compound & system & method & remark & vertical transition energy for radiative hole capture, initial charge state +3 [eV] \\
\hline
monoclinic hafnium(IV) oxide & C at an interstitial site (Cᵢ), spin magnetic moments of 0 and 1 μB in charge states +4 and +3, respectively, metastable in charge state +3 & HSE06 & one charge is never the lowest (negative U); the host also self-traps holes; such energies were too low in their lab check & 3.26 \\